First-principles data

Calculations on Bi₂Mg₂Ca in P3̄m1 with DFT (r2SCAN) yield an energy cost of the most favourable interchange of two atoms of different species of 1.37 eV. With hybrid DFT (HSE06), we obtain for CuAg₂SbS₄ in I4̄2m an energy cost of the most favourable interchange of two atoms of different species of 0.02 eV. Calculations on InSc₂C MAX phase with DFT (r2SCAN) yield an energy cost of the most favourable interchange of two atoms of different species of 2.61 eV. Calculations on B2 ScCu in Pm-3m with DFT (r2SCAN) yield an energy cost of the most favourable interchange of two atoms of different species of 2.13 eV. Calculations on SnMgCu₂Te₄ in I4̄2m with r²SCAN+rVV10 yield an energy cost of the most favourable interchange of two atoms of different species of 0.14 eV. With DFT (r2SCAN), we obtain for CuSbS in Pnma an energy cost of the most favourable interchange of two atoms of different species of 1.40 eV. Calculations on In₂Ag₂Ba in Pnma with DFT (r2SCAN) yield an energy cost of the most favourable interchange of two atoms of different species of -0.01 eV. With DFT (r2SCAN), we obtain for Pd₃FeLi₂ in Cmmm an energy cost of the most favourable interchange of two atoms of different species of 0.12 eV. Calculations on MnP-type palladium monogermanide with DFT (r2SCAN) yield an energy cost of the most favourable interchange of two atoms of different species of 2.01 eV. Calculations on ZnMn₂C in P6₃/mmc with DFT (r2SCAN) yield an energy cost of the most favourable interchange of two atoms of different species of 1.98 eV. With DFT (r2SCAN), we obtain for Bi₂CoHf₆ in P6̄2m an energy cost of the most favourable interchange of two atoms of different species of 2.11 eV. Calculations on MgCu₂SiS₄ in Pmn2₁ with hybrid DFT (HSE06) yield an energy cost of the most favourable interchange of two atoms of different species of 0.34 eV. Calculations on Sn₂MgY in I4̄2m with DFT (r2SCAN) yield an energy cost of the most favourable interchange of two atoms of different species of 0.99 eV. With DFT (r2SCAN), we obtain for Pd₆LaSi₄ in P6̄m2 an energy cost of the most favourable interchange of two atoms of different species of 1.15 eV. Calculations on Co₈Mn₃Si₅ in Pm3̄m with DFT (r2SCAN) yield an energy cost of the most favourable interchange of two atoms of different species of -0.03 eV. Calculations on Ga₂La in P6/mmm with DFT (r2SCAN) (remark: another defect is cheaper) yield an energy cost of the most favourable interchange of two atoms of different species of 4.51 eV.